First-principles data

When a W atom (bonded to O and 4 Cl, and to Ni of the surface) of intact adsorbed WOCl4 on bare NiAl(110) (coverage 1.08 per nm²) is calculated with RPBE ΔSCF on r2SCAN+rVV10 geometries (remark: its lab check passed, but had no case like this; partly dissociated, with a bond stretched by over 18%; its calibration, in a metal, may not carry over; less sure for a transition metal in a compound), the core-level W 4f7/2 binding energy (from the Fermi level, calibrated to one measured line) is 32.76 eV.
We ran HSE06 on r2SCAN geometries on an added Ti atom in a-SiN:H (H content 20 at.%) (average of the lowest-energy sites of the cells) (remark: not checked against measurements; the glass is a bond-switching model; inside a band) and found that its transition level above valence band (+4/+3) is -0.22 eV.
When the reaction Ti(N(CH3)2)4* → Ti(N(CH3)2)3* + N(CH3)2* on Si-terminated C54-TiSi2(111) precovered with 8.8 Si per nm² (simulation cell of 1.82 nm² in the surface plane) is calculated with harmonic transition-state theory on rev-vdW-DF2 (remark: this method missed its lab check on clean surfaces' barriers; the barrier may be far too high, as the path may not begin at the reactant's lowest pose; the search may have missed a lower arrangement of the layer), the log10 of the forward rate constant in s⁻¹ (200 °C) is 6.0 and the log10 of the reaction probability per collision from the gas (300 °C) is -0.2.
We ran hybrid DFT (HSE06) on an O vacancy close to the o-HfO2(100)/a-SiO2 heterointerface (distance to interface 1 = 0.6 Å, in a-SiO2, nearest neighbors 1 × Hf, 1 × Si) (remark: one site in one model; the carrier is trapped on other atoms nearby; not converged with the cell's size; this method missed its lab check) and found that its effective correlation energy U (charge -1) is -0.47 eV.
We ran HSE06 on r2SCAN geometries on an O atom (bonded to 3 Ga; 2.97 Å from the defect) at an O vacancy (charge 0; the missing O was bonded to 2 Ga and 1 Zn; nearest metals Ga at 1.5 Å, Ga at 1.7 Å, Ga at 3.5 Å, Ga at 3.6 Å and Zn at 3.6 Å) in amorphous Ga-Zn-O with Ga:Zn = 1:1 (remark: such values missed their lab check; a learned potential made the glass; includes a lasting rearrangement of the glass) and found that its quadrupole coupling C_Q of ¹⁷O is 5.67 MHz.
We ran r2SCAN+rVV10 on one Cr atom on free-standing pristine monolayer 1H-MoS2, at 6% biaxial tension (remark: this method missed its lab check) and found that its binding energy (at its deepest site, against the free atom, positive if bound) is 2.19 eV, its energy relative to the free atom (at the transition state for passing through) is -1.14 eV, its energy relative to bulk Cr (at its deepest site) is 1.55 eV and its energy relative to bulk Cr (at the transition state for passing through) is 2.61 eV.
When an O vacancy near the interface of HfO2 on Ge(001) (3.5 Å into the amorphous HfO2 from interface 2, the lower (001) face of Ge against HfO2, at a site bonded to 3 Hf, Fermi level at the VBM of Ge, against O2 molecules) is calculated with hybrid DFT (HSE06) (remark: one site in one model; the defect moves or rebonds away from this site; not checked against measurements), the formation energy (charge 0) is 3.24 eV.
We ran r2SCAN with semicore states on an O atom (bonded to 1 In and 2 Ga at 1.84 to 2.11 Å) in In-Ga-Zn oxide (amorphous, 1:1:2 metal atomic ratio) (quenched sample no. 7, free of defects) (remark: such values missed their lab check; a learned potential made the glass) and found that its quadrupole coupling C_Q of ¹⁷O is 5.92 MHz.
When a short-circuited Mo(110)/wurtzite Al0.67Sc0.33N(0001)/Mo(110) capacitor (8 cation planes thick, ordered alloy with zigzag chains of the rarer cation, bcc Mo strained to fit the film, single domain, with Ga in place of all the outermost cations at its top interface, polarized toward the top interface) is calculated with PBEsol on r2SCAN+rVV10 geometries (remark: not checked against measurements), the out-of-plane electric field in the film (negative if it opposes the polarization) is 5.6 MV/cm.
When polar o-HfO2 with 6.25% of the cations replaced by In and 1.56% of the O sites left vacant as compensation ((111) film, -2% biaxial strain, Hf30In2O63 SQS cell, homogeneous polarization switching with polar and spacer layers interchanged) is calculated with DFT-PBEsol (remark: not checked against measurements), the switching barrier is 47.2 meV per formula unit, the energy of the reversed state relative to the start, with the dopants left in place is 14.4 meV per formula unit and the spontaneous polarization (half the charge switched along c) is 53.3 μC/cm².
We ran r2SCAN on HSE06 geometries on the Zn-N pair (Zn_In–N_O) in bixbyite indium sesquioxide (space group Ia-3) (defect charge +2, spin quantum number 1, In lattice site coordinated to 6 O, ⟨d⟩ = 2.19 Å, point symmetry approx. C1) and found that its net spin on all the In atoms is 0.05 electrons, its net spin on all the N atoms is 1.19 electrons, its net spin on all the O atoms is 0.73 electrons and its net spin on all the Zn atoms is 0.03 electrons.
When 2H-phase MoSe2 (P63/mmc) with 2.08% Ge-for-Se substitution (dopant concentration 6.7×10²⁰ cm⁻³) (non-SOC calculation, bulk layered phase, ordered array of charge-neutral dopants, undoped lattice constants from r2SCAN+rVV10) is calculated with r2SCAN on r2SCAN+rVV10 geometries (remark: not checked against measurements), the shift of the conduction band edge on doping (aligned at the host's cores) is 0.017 eV, the spectral weight kept by the conduction band edge is 96 % and the share of the conduction band edge on Ge is 0.1 %.
When As replacing Ti at the peak of the γ-surface path for a 1/3[-12-10] displacement on (10-10) in titanium (Ti) (space group P63/mmc) is calculated with RPBE on r2SCAN geometries (remark: not checked against measurements), the segregation energy (on the site nearest the fault plane, negative if bound) is 0.346 eV and the segregation energy (on the lowest site near the fault, negative if bound) is -0.364 eV.
When the reaction SiH2I2* → SiH2I* + I* on Si-terminated tetragonal MoSi2(112) precovered with 9.7 CO per nm² (1.24 nm² cell) is calculated with harmonic transition-state theory on optB88-vdW//rev-vdW-DF2 (remark: the same calculation in rev-vdW-DF2 missed its lab check on clean surfaces' barriers; the surface itself rearranges; the layer rearranges into a lower form than its reference; an adsorbed state may be short-lived; the layer has a lower arrangement that the search missed; the barrier may be too high, as the path starts above the reactants' lowest state; counts from the reactant's rearranged layer; the top may be too high, as its layer is in a higher form than the reactant's; may include a further rebuilding of the surface), the log10 of the forward rate constant in s⁻¹ (200 °C) is -9.9, the log10 of the forward rate constant in s⁻¹ (300 °C) is -6.0 and the log10 of the forward rate constant in s⁻¹ (400 °C) is -3.3.
When the O-Zr pair (O_i–Zr_Hf) in ferroelectric orthorhombic hafnium dioxide (charge +1, spin 1/2, about C1 symmetry, nucleus: Zr with 8 O at 2.05 to 2.30 Å, part of the defect, 2.2 Å from the atom with the most spin) is calculated with DD-PBE0 on HSE06 geometries (remark: this charge is never the stable one; the isotropic part is numerically unsure by about 3 MHz; the electron may be partly the host's own; the isotropic part lacks core polarization), the isotropic ⁹¹Zr hyperfine coupling a is 5.01 MHz.
When NO⁻ formation from Co(CO)(NO)(N2) by gas-phase DEA with loss of neutral Co(CO)(N2) is calculated with CCSD(T)//ωB97X-D3(BJ) (remark: not checked against measurements; some of this molecule's thresholds have a large triples correction), the thermochemical threshold energy at 0 K is 1.59 eV.
We ran ωB97M-V/SMD//B3LYP-D4 on the intermediate in the aqueous oxidation of the Si-H bond of Si(OSiH3)2(SiH3)-H (a cluster model of silicon's native oxide) by H2SO5 (3 further explicit waters, etchant at 1 mol/L, its parts already together, multistep oxidation; at this point: adduct) (remark: a structure keeps a stray imaginary mode) and found that its Si-H Wiberg bond order (bond to the leaving group) is 0.88, its intrinsic atomic orbital charge on the central Si is 1.17 e and its intrinsic atomic orbital charge on the leaving H is -0.18 e.
When the etch step (*Ge)2(*GeH)Ge(OH) + HBr(g) → (*Ge)2(*GeH)GeBr + H2O(g) (HBr replacing OH) on Ge(100)-(2×1) fully covered by OH–Ge–Ge–H dimers, all oriented the same way within the row (at the Ge (initially O 1.80 Å, Ge 2.44/2.45/2.52 Å) where the 1.80 Å bond breaks, 1.28 nm² cell area) is calculated with r2SCAN+rVV10 (remark: the saddle covers only a later part of the step; so low a frequency is only rough), the lower bound on the transition state's imaginary frequency is 68 cm-1.
We ran DFT (r2SCAN) on Sc-site Zr (Zr_Sc) in cubic scandium(III) oxide (space group Ia-3) (net charge -1, at the Sc lattice position having 6 O atoms 2.08 to 2.16 Å away) (remark: such values missed their lab check) and found that its initial-state O 1s binding-energy shift from the perfect crystal (one atom 2.1 Å from the defect's centre, the 3rd highest in value of 3 sorts there) is -0.08 eV, its initial-state O 1s binding-energy shift from the perfect crystal (one atom 2.1 Å from the defect's centre, the 2nd highest in value of 3 sorts there) is 0.00 eV, its initial-state O 1s binding-energy shift from the perfect crystal (one atom 2.1 Å from the defect's centre, the highest in value of 3 sorts there) is 0.06 eV, its initial-state O 1s binding-energy shift from the perfect crystal (one atom 2.2 Å from the defect's centre, the lower in value of 2 sorts there) is -0.03 eV, its initial-state O 1s binding-energy shift from the perfect crystal (one atom 2.2 Å from the defect's centre, the higher in value of 2 sorts there) is 0.07 eV and its initial-state O 1s binding-energy shift from the perfect crystal (one atom 2.4 Å from the defect's centre) is -0.24 eV.
When an O vacancy (charge 0; 4.2 Å into the amorphous HfO2 from the interface; nearest its centre are Hf at 1.9 Å, Hf at 1.9 Å and Hf at 2.0 Å) in a stack of 1L WSe2 covered by amorphous HfO2 is calculated with PBEsol on HSE06+D3(BJ) geometries (remark: atoms' shifts narrowly missed their lab check; one small model of the interface), the initial-state Hf 4f binding-energy shift caused by the defect (mean over 2 atoms 1.9 Å from the defect's centre) is -0.04 eV, the initial-state Hf 4f binding-energy shift caused by the defect (one atom 2.0 Å from the defect's centre) is -0.30 eV, the initial-state O 1s binding-energy shift caused by the defect (one atom 2.4 Å from the defect's centre) is 0.32 eV, the initial-state O 1s binding-energy shift caused by the defect (mean over 2 atoms 2.5 Å from the defect's centre) is 0.15 eV, the initial-state O 1s binding-energy shift caused by the defect (one atom 2.6 Å from the defect's centre) is 0.07 eV and the initial-state O 1s binding-energy shift caused by the defect (one atom 2.8 Å from the defect's centre) is 0.10 eV.
When gaseous GaH(NMe3) (name: hydrido(trimethylamine)gallium) is calculated with G0W0@ωB97X-D3(BJ)//ωB97X-D3(BJ) (remark: not checked against measurements), the binding energy of occupied level 2 (counted from the highest, with levels of like energy grouped) is 9.8 eV, the binding energy of occupied level 3 (counted from the highest, with levels of like energy grouped) is 12.5 eV, the binding energy of occupied level 4 (counted from the highest, with levels of like energy grouped) is 13.6 eV, the binding energy of occupied level 5 (counted from the highest, with levels of like energy grouped) is 13.9 eV, the binding energy of occupied level 6 (counted from the highest, with levels of like energy grouped) is 14.7 eV and the binding energy of occupied level 7 (counted from the highest, with levels of like energy grouped) is 16.6 eV.
We ran rev-vdW-DF2 on an ordered monolayer of the sulfonic acid C10H5F17O3S (R-SO3H → RSO3* + ½ H2, R = 1H,1H,2H,2H-perfluorodecyl) on bare (111)-oriented aluminum surface (areal density 2.9 nm⁻², 1-molecule supercell) (remark: not checked against measurements) and found that its work function of the uncoated surface is 4.24 eV.
We ran rev-vdW-DF2 on the reaction Rh(acac)(cod)* → Rh(acac)* + cod* on Rh(111) precovered with 5.1 O per nm² (1.57 nm² cell, acac: acetylacetonate, cod: 1,5-cyclooctadiene) (remark: this method missed its lab check on clean surfaces' barriers; the barrier may be far too high, as the path may not begin at the reactant's lowest pose; the clean surface's value is doubtful; only an estimate, as no saddle converged; it binds differently on the clean surface) and found that its energy of the transition state less that on the clean surface, both relative to the gas is 1.24 eV.
When the vacancy-N pair (V_O–N_O) in magnesia (MgO) (space group Fm-3m) (charge 0, spin 1/2, about C2v symmetry, nucleus: O with 6 Mg at 2.09 to 2.13 Å, 2.09 Å from the atom with the most spin, mean of 4 alike) is calculated with r2SCAN on HSE06 geometries (remark: in a test radical the isotropic part was over 25% off the all-electron value), the isotropic ¹⁷O hyperfine coupling a is -17.1 MHz and the axial ¹⁷O hyperfine coupling b (A∥ = a + 2b) is -3.36 MHz.
When a Hf atom (in C4H12HfN2; bonded to 2 N, and to 3 O of the surface) of the adsorbed product of the step Hf(NMe2)3* → Hf(NMe2)2* + NMe2* (earlier: Hf(NMe2)4 dissociates at its bond to NMe2) on clean monoclinic ZrO2(-111) surface (surface coverage 0.75 nm⁻²) is calculated with HSE06 ΔSCF on r2SCAN+rVV10 geometries (remark: not checked against measurements; the product may have lower forms; less sure for a transition metal in a compound), the core-level Hf 4f7/2 binding-energy shift (relative to Hf bonded to 4 N in gaseous Hf(NMe2)4) is 1.62 eV.
We ran rev-vdW-DF2 on Al(C2H5)3 on CH3O-covered, Al-terminated Al3Ta(110) (CH3O coverage 8.6 nm⁻²) (simulation cell of 1.4 nm² in the surface plane) (remark: the layer has a lower arrangement that the search missed) and found that its Al-C bond length within the adsorbate is 1.98 Å and its C-C bond length within the adsorbate is 1.54 Å.
When an O atom (bonded to 3 Ga; 2.58 Å from the defect) at an O vacancy (charge +2; the missing O was bonded to 3 Ga; nearest metals Ga at 2.2 Å, Ga at 2.5 Å, Ga at 2.5 Å, Ga at 3.0 Å and Ga at 3.6 Å) in am-Ga2O3 is calculated with DFT (r2SCAN) (remark: such values missed their lab check; a learned potential made the glass), the quadrupole coupling C_Q of ¹⁷O is 5.86 MHz and the field-gradient asymmetry η is 0.08.
When C-site Ir (Ir_C) in 4H-silicon carbide (polytype 4H, site C(k), defect charge -1, Ir off-site after relaxation, scattering by free carriers excluded, direction-averaged) is calculated with r2SCAN + T-matrix and Boltzmann transport (remark: this method missed its lab check on dopants that give free carriers; the defect's scattering is probably a little low), the lattice thermal conductivity at 300 K (1e17 defects/cm³) is 421 W/(m K), the lattice thermal conductivity at 300 K (1e18 defects/cm³) is 382 W/(m K), the lattice thermal conductivity at 300 K (1e19 defects/cm³) is 272 W/(m K) and the lattice thermal conductivity at 300 K (1e20 defects/cm³) is 112 W/(m K).
We ran r2SCAN+rVV10 on the etch step (*O)2SiF2 + HF(g) → (*O)SiF3 + *OH (HF breaking the Si-O back bond, with a neighbouring group of the surface as the proton's relay; once the site has reacted with 1 HF) on α-quartz SiO2(10-10) with 7.6 vicinal silanols per nm² (1.31 nm² cell) and found that its lower bound on the transition state's imaginary frequency is 348 cm-1.
We ran r2SCAN+rVV10 on rev-vdW-DF2 geometries on an ordered monolayer of the phosphonic acid C8H19O3P (R-PO(OH)2 → RPO3H* + ½ H2, R = octyl) on bare WC(0001), ending in W (areal density 3.9 nm⁻², 2-molecule supercell) (remark: not checked against measurements) and found that its reaction energy per molecule (from the uncoated surface and the gas, negative if favourable) is -3.36 eV and its work function of the uncoated surface is 5.15 eV.
We ran r2SCAN with half a core hole on an O atom (neighbours Zn at 1.90 Å (which has 3 O), In at 2.05 Å (5 O), Zn at 2.09 Å (4 O)) in In-Ga-Zn oxide (amorphous, 2:2:1 metal atomic ratio) (defect-free quenched configuration #7, spectral broadening 1 eV, measured ZnO peak used as the energy calibration standard) (remark: such values missed their lab check; a learned potential made the glass) and found that its onset of the O K-edge absorption (where the cross-section reaches 0.25 Mb) is 530.81 eV, its centroid of the O K-edge absorption (over 528 to 548 eV) is 538.43 eV, its peak energy of the O K-edge absorption (1st of 4 peaks) is 533.3 eV, its peak energy of the O K-edge absorption (2nd of 4 peaks) is 536.2 eV, its peak energy of the O K-edge absorption (3rd of 4 peaks) is 538.9 eV and its peak energy of the O K-edge absorption (4th of 4 peaks) is 545.2 eV.
We ran hybrid DFT (HSE06) on Al-site Na (Na_Al) in ordered Ga0.25Al0.75P (space group P-43m) (alloy with an ordered atomic arrangement) and found that its highest stable charge is 1 e and its lowest stable charge is -2 e.